Computed values

Q: What does r2SCANh give for Cr11Si24S in F222?
A: The formation energy is 0.06 eV/atom.